compound  symmetry  case  method  smallest-magnitude principal value of the ¹⁴N hyperfine tensor [MHz]  ¹⁴N A-tensor eigenvalue of intermediate magnitude [MHz]  ¹⁴N hyperfine A-tensor eigenvalue with the largest absolute value [MHz]  core contribution to A$_{iso}$(¹⁴N) [MHz]
h-BN  P6$_3$/mmc  O–Mg complex ($\mathrm{O_{N}}$–$\mathrm{Mg_{B}}$), at the measured lattice, charge -1, spin 1/2, about Cs symmetry, nucleus: N with 3 B at 1.44 to 1.51 Å and 1 Mg at 2.29 Å, 1.51 Å from the atom with the most spin  HSE06  16.8  17.0  23.0  -1.09
GaN  -  Au replacing Ga, charge +1, spin 3/2, about C3v symmetry, nucleus: N with 3 Ga at 1.95 to 1.96 Å and 1 Au at 2.12 Å, 2.12 Å from the atom with the most spin, mean of 4 alike  HSE06  2.23  2.55  20.6  -7.92
AlN  -  Zr–Zn complex ($\mathrm{Zr_{Al}}$–$\mathrm{Zn_{Al}}$), charge +1, spin 1/2, about Cs symmetry, nucleus: N with 3 Al at 1.85 to 1.88 Å and 1 Zn at 1.96 Å, 3.3 Å from the atom with the most spin, mean of 2 alike  HSE06  -0.74  -0.80  8.27  -2.90